DFT results

gas-phase F-loss channel [HfF2(NH2)]⁺ → [HfF(NH2)]⁺ + F / ωB97M-V//ωB97X-D3(BJ) (remark: not checked against measurements) / energy of dissociation at 0 K: 6.50 eV
hydroxylated monoclinic HfO2(001), with 7.6 bridging OH per nm², etch step *Hf + *OH + HI(g) → *Hf-I + H2O(g) (HI turning OH into H2O), surface area of 1.06 nm² per cell / r2SCAN+rVV10 / q_TS(O) of the reacting atom (Bader): -1.25 e / q_TS(I) of the reacting atom (Bader): -0.22 e / q_TS(H) of the reacting atom (Bader): 0.18 e
wurtzite AlN doped with 16.7% In on the cation sites, (0001) film, in-plane biaxial strain +2%, a single quasi-random Al40In8N48 configuration, best (lowest) unconstrained path found for reversing P in 48 f.u. / r2SCAN+rVV10 / V_TS per cation: 23.04 Å3 / c/a ratio at the transition state: 1.571 / calculated bandgap energy (at the transition state): 2.98 eV
atomic O adsorbed on Ru(0001) precovered with 1.9 (Cp) per nm², 1.59 nm² cell / optB88-vdW//rev-vdW-DF2 (remark: the same calculation in rev-vdW-DF2 missed its lab check on clean surfaces; the clean surface's cell may differ in width) / adsorption energy penalty vs. the clean surface (positive = weaker binding): 0.05 eV
hydroxylated (101) face of α-cristobalite (SiO2) bearing 4.9 Q³ silanols per nm², etch step (*CH2)(*O)2SiF + H2O(g) → (*CH2)(*O)SiF(OH) + *OH (H2O breaking the Si-O back bond; CH2 in place of one of the site's O neighbours), simulation cell of 1.63 nm² / HSE06-D3(BJ)//r2SCAN+rVV10 with a CCSD(T) cluster correction (remark: not checked against measurements) / binding energy of the reactant to the surface (negative if bound): -0.61 eV / E(product) − E(separated reactants): 0.05 eV
aqueous conversion of [In(SO3)(H2O)5]⁺ (pentagonal bipyramidal, singlet, ligand bound by 2 O) to [In(SO3)(H2O)4]⁺ (octahedral, singlet, ligand bound by 2 O), balanced by liquid water; ligand, in any protonation state: sulfite / LC-ωPBE-D3(BJ)/SMD//B3LYP-D4 with no outer waters (remark: not checked against measurements) / ΔG° at 25 °C: -3.8 kJ mol⁻¹
SrGaSn in P63/mmc, #194, after r2SCAN structural relaxation / r2SCAN + Boltzmann transport with a constant relaxation time (remark: this method missed its lab check on Hall coefficients for a constant mean free path; so anisotropic that a polycrystal's value can lie far from the mean) / 295 K ordinary Hall coeff. (low field, B along a, − for electrons, + for holes): -6.93 ×10⁻¹⁰ m³/C / low-field ordinary Hall coeff. (295 K, B ∥ c, n-type negative): -0.310 ×10⁻¹⁰ m³/C / direction-averaged initial slope dρ_H/dB of the ordinary Hall resistivity at 295 K (negative if electron-like): -4.72 ×10⁻¹⁰ m³/C
WOCl4 adsorbed on Si(100)-(2×1), with one Cl on each dimer atom, coverage 0.85 per nm², intact / r2SCAN+rVV10 (remark: not checked against measurements) / adsorption energy, defined as E(adsorbate/surface) − E(surface) − E(free adsorbate): -0.46 eV
reaction BOCH(CH2N(CH3)2)(CH3)* → dmap* + B* on Cu(111), dmap: 1-dimethylamino-2-propoxide / r2SCAN+rVV10//rev-vdW-DF2 (remark: not checked against measurements) / ΔE_rxn (species adsorbed separately): 1.74 eV
gas-phase silyl group transfer between B(CH3)3 and Si2H6 producing CH3B(CH3)SiH3 and SiH3CH3 / transition-state theory with Eckart tunneling on r2SCAN-D4//ωB97X-D3(BJ) (remark: not checked against measurements) / log10(k_∞/cm³ molecule⁻¹ s⁻¹) at 100 °C: -38.3 / log10(k_∞/cm³ molecule⁻¹ s⁻¹) at 200 °C: -33.4 / log10(k_∞/cm³ molecule⁻¹ s⁻¹) at 300 °C: -30.1 / log10(k_∞/cm³ molecule⁻¹ s⁻¹) at 400 °C: -27.8
gas-phase dissociation SnMe2(NMe2)⁻ → SnMe2⁻ + NMe2 / ωB97M-V//ωB97X-D3(BJ) (remark: not checked against measurements) / energy of dissociation at 0 K: 2.54 eV
interstitial hydrogen close to the interface of a HfO2/SiO2 bilayer on (001)-oriented Si0.75Ge0.25 biaxially strained to the Si lattice constant, 1.6 Å into the amorphous SiO2 from interface 1, the upper (001) face of Si0.75Ge0.25 against SiO2, bonded to 1 O at charge +1, bonded to 1 Si at charge -1 / r2SCAN (remark: one site in one model; one charge is only metastable; a lower state of another sort isn't counted; the same calculation in HSE06 missed its lab check) / thermodynamic charge-state transition energy (0/-1) from the valence band top of Si0.75Ge0.25: -1.55 eV
CaHfO3 (perovskite), orthorhombic Pnma, fully relaxed, pseudocubic setting with a ≤ b ≤ c / PBEsol (remark: the same calculation in PBEsol on the r2SCAN+rVV10 structure missed its lab check) / optical relative permittivity parallel to a: 4.39 / bb component of the electronic dielectric tensor: 4.46 / high-frequency dielectric constant along c: 4.46
gas-phase dissociation Zr(NH2)2(NMe2)2⁻ → Zr(NH2)(NMe2)2 + NH2⁻ / ωB97M-V//ωB97X-D3(BJ) (remark: not checked against measurements; more diffuse functions might bind the anion more; the ion is at best metastable) / energy of dissociation at 0 K: 3.10 eV
aniline adsorbed on bare Cu2O(111), intact molecule, surface coverage 0.81 nm^-2 / r2SCAN+rVV10 / shortest adsorbate–surface N–Cu distance: 1.94 Å / largest change in C-N bond length on adsorption: 0.056 Å / largest change in N-H bond length on adsorption: 0.011 Å / largest-magnitude change in C-C bond length on adsorption (signed): -0.011 Å
polar dissociation of an isolated GeCl3(NH2) molecule to GeCl3⁻ and NH2⁺ by electron impact / ωB97M-V//ωB97X-D3(BJ) (remark: not checked against measurements) / thermochemical threshold at 0 K: 10.77 eV
free-standing 2H-MoTe2 monolayer with an Ni interstitial inside the layer / rev-vdW-DF2 (remark: such values missed their lab check) / (0/+) CTL above the VBM: -0.17 eV / donor ionization energy (0/+): 1.27 eV / ε(+1/0) − E_vac: -5.25 eV / acceptor ionization energy (-/0): 1.22 eV / (-/0) CTL below the CBM: -0.11 eV / ε(0/-1) − E_vac: -3.86 eV
trinickel silicide in Pm-3m, #221, Cl on the Si site (Cl_Si) / LAK + defect scattering theory (remark: not checked against measurements) / residual resistivity per atomic percent in the dilute limit: 31.3 μΩ cm per at.%
the gas-phase abstraction Nb(CH3)3Cl2 + H → Nb(CH3)3Cl + HCl / r2SCAN-D4//ωB97X-D3(BJ) (remark: the same calculation in ωB97M-V missed its lab check on transition metals' reaction enthalpies) / ΔH_rxn at 298 K: -35.1 kJ mol⁻¹
nickel monoaluminide in Pm-3m, #221, Cu diffusion by exchange with a vacancy, substitutional on the Ni site, paired with V_Ni / r2SCAN / μ(Cu) at the transition state: 0.0 μ_B / transition-state relaxation volume: 5.3 Å3 / minimum Cu-Al distance at the transition state: 2.46 Å / minimum Cu-Ni distance at the transition state: 2.83 Å
amorphous InGaZnO4 with a low mass density of 5.24 g cm⁻³, In atom (neighbours O at 2.05, 2.05, 2.06, 2.21 and 2.30 Å; nearest metal Zn at 3.12 Å; 2.61 Å from the defect) at interstitial H (charge +1; as a hydroxyl; nearest metals In at 2.6 Å, In at 2.7 Å, In at 2.7 Å, Zn at 2.7 Å and Zn at 3.6 Å) / HSE06 ΔSCF on r2SCAN geometries (remark: not checked against measurements; a learned potential made the glass; without the cell's charged background, about 0.2 eV higher per unit of positive charge) / In 3d core-level shift (CLS) from the mean In binding energy in the pristine film: 0.12 eV
the gas-phase reaction AsH2(vinyl) → AsH + C2H4 / r2SCAN-D4//PBE0-D3(BJ) (remark: not checked against measurements) / enthalpy of reaction at 298 K: 127.9 kJ mol⁻¹
Au6 cluster adsorbed on clean TiN(100), lowest-lying isomer found, unreacted with the support / RPBE (remark: the same calculation in r2SCAN+rVV10 missed its lab check; a larger cell may hold a lower, longer shape) / per-atom dissociation energy of the supported cluster into isolated adatoms: -0.01 eV / energy to remove one atom from the cluster as an isolated adatom: -0.52 eV / formation energy per atom with respect to bulk metal: 0.40 eV / E_b/n relative to isolated gas-phase atoms (positive = bound): 2.06 eV / energy to split into supported clusters of 4 and 2 atoms: -0.18 eV / energy to split into supported clusters of 3 and 3 atoms: 0.08 eV
4H-SiC in P63mc, vacancy of Si, 4H polytype, charge -1, spin 3/2, on the hexagonal site of Si, about C3v symmetry, nucleus: Si with 4 C at 1.83 to 1.91 Å, 1.83 Å from the atom with the most spin, mean of 9 alike / DD-PBE0 on HSE06 geometries / integrated spin magnetization in the atom's Voronoi volume: 0.010 electrons